DFT results

Calculations on a (11-20)-oriented MgCN2 surface (R-3m) (d_slab = 6.5 Å) with SCAN (remark: doubtful: it includes the strain energy of another functional's geometry) yield a surface energy of 0.8 J/m2. Calculations on a (110)-oriented Ga4Zn2Ag5 surface (C2/m) (d_slab = 9.0 Å) with DFT (r2SCAN) yield a surface energy of 0.7 J/m2. Calculations on a (101)-oriented Zn4Ir2Ca surface (I4/mmm) (d_slab = 4.1 Å) with PET-OMAD-S (machine-learned potential) yield a surface energy of 1.5 J/m2. With MS0, we obtain for a (100)-oriented Al5AuPtSr surface (Imm2) (d_slab = 10.3 Å) (remark: doubtful: it includes the strain energy of another functional's geometry) a surface energy of 1.3 J/m2.